At the transition-state theory on rev-vdW-DF2//r²SCAN+rVV10 level, the reaction O-H* + HfCp2Me2 → O-Hf(C5H5)2Me* + CH4 (HfCp2Me2 = bis(cyclopentadienyl)dimethylhafnium) at a full inhibitor layer of aniline (bound by aniline + OH* → C6H6N* + H2O; 4.2 per nm²), less one molecule per cell, on amorphous HfO$_{2}$ film surface with an areal OH density of 6.7/nm² (surface cell area 1.19 nm², p = 10 Pa) (remark: not checked against measurements; a surface atom is drawn up, over an unknown barrier; one patch of a glass that a learned potential made; with estimated vibrations) shows a log10 of the net rate per site in s⁻¹, ignoring competing reactions (150 °C) of -19.6, a log10 of the net rate per site in s⁻¹, ignoring competing reactions (250 °C) of -16.4 and a log10 of the net rate per site in s⁻¹, ignoring competing reactions (350 °C) of -14.2.